Computed values

monoclinic RbAg2TlSe2 (C2/m); LDA (remark: doubtful: it includes the strain energy of another functional's geometry); energy relative to the P-3m1 order with 25% unlike pairs 13.07 meV/atom